First-principles data

We ran DFT (PBEsol) on asymmetric high-angle Σ27 GB in fcc Rh (35.4°) with (1 -4 1) and (-11 -4 5) terminating planes and interstitial C (MLFF-screened site, rank 117 out of 129 counting from the most stable, areal solute concentration 1.09 atoms/nm²) (remark: not checked against measurements) and found that its segregation energy relative to the most stable bulk Rh site (negative = bound) is 0.87 eV.